Calculated properties

| formula | space group | system | method | remark | result |
|---|---|---|---|---|---|
| ZrS | P4/nmm, No. 129 | Au$_{\mathrm{Zr}}$ defect, 1 out of 16 | PBEsol | - | density of electronic states g(E) within roughly 0.4 eV on either side of the Fermi level 0.542 states/eV per atom |
| Mo$_2$Ti$_2$S$_5$Te$_3$ | P3m1, No. 156 | - | HSE06 | - | density of electronic states g(E) within roughly 0.4 eV on either side of the Fermi level 0.197 states/eV per atom |
| In$_3$O$_4$ | I4$_1$/amd, No. 141 | Si$_{\mathrm{In}}$ defect (4-fold site), 1 out of 12 | r2SCAN | - | density of electronic states g(E) within roughly 0.4 eV on either side of the Fermi level 0.125 states/eV per atom |
| MgNiSi | P4/nmm | - | PBEsol | - | density of electronic states g(E) within roughly 0.4 eV on either side of the Fermi level 0.526 states/eV per atom |
| β′-Mg$_9$Si$_5$ | - | - | TM | - | density of electronic states g(E) within roughly 0.4 eV on either side of the Fermi level 0.117 states/eV per atom |
| Ga$_5$N$_2$P$_2$Sb | Cm, No. 8 | Ga$_{\mathrm{N}}^{0}$ defect (1-fold site), 30-site supercell | r2SCAN | doubtful: a label or description may not fit the structure that was computed | density of electronic states g(E) within roughly 0.4 eV on either side of the Fermi level 0.126 states/eV per atom |
| Fe$_8$Nb$_3$Y | P3m1, No. 156 | - | r²SCAN+rVV10 | - | density of electronic states g(E) within roughly 0.4 eV on either side of the Fermi level 0.779 states/eV per atom; spin polarization near the Fermi level 19.19 %; maximum site-projected spin moment 2.659 Bohr magnetons |
| Al$_3$RhLa$_3$Ge$_2$ | P31m, No. 157 | V$_{\mathrm{Ge}}^{0}$ defect, 27-site supercell | r²SCAN+SOC | - | density of electronic states g(E) within roughly 0.4 eV on either side of the Fermi level 0.491 states/eV per atom |
| Ca6Ag16N | Im-3m | neutral Ca vacancy, 46-atom cell | PBEsol | - | density of electronic states g(E) within roughly 0.4 eV on either side of the Fermi level 0.351 states/eV per atom |
| AlHf$_3$N | Cmcm, No. 63 | B$_{\mathrm{N}}$ defect, 1 out of 6 | r²SCAN+SOC | - | density of electronic states g(E) within roughly 0.4 eV on either side of the Fermi level 0.478 states/eV per atom |
| Ga$_2$ScLa | P4/mmm, No. 123 | Ba$_{\mathrm{La}}$ defect, 1 out of 8 | PBEsol | - | density of electronic states g(E) within roughly 0.4 eV on either side of the Fermi level 0.647 states/eV per atom |
| In$_3$PdZr$_{12}$ | P4/mmm, No. 123 | Ti$_{\mathrm{Zr}}$ defect (site 3 of 5), doped with 8.33% titanium | PBEsol | - | density of electronic states g(E) within roughly 0.4 eV on either side of the Fermi level 1.042 states/eV per atom |
| In$_2$Au$_5$Ag | C2, No. 5 | - | PBEsol | doubtful | density of electronic states g(E) within roughly 0.4 eV on either side of the Fermi level 0.332 states/eV per atom |
| Ga$_6$Ni$_5$ | Immm, No. 71 | - | r2SCAN | - | density of electronic states g(E) within roughly 0.4 eV on either side of the Fermi level 0.402 states/eV per atom |
| Pt$_2$NbTaSi$_2$ | Pmn2$_1$, No. 31 | - | HSE06 | - | density of electronic states g(E) within roughly 0.4 eV on either side of the Fermi level 0.389 states/eV per atom |
| BaPdSb2 | P21/m | - | r2SCAN | - | density of electronic states g(E) within roughly 0.4 eV on either side of the Fermi level 0.364 states/eV per atom |